First-principles data

* AlGaInBN4 (space group Pm): LDA (remark: doubtful: it includes the strain energy of another functional's geometry) energy of mixing from InGaAl2N4 and InGaB2N4 in the Pm structure 0.014 meV/atom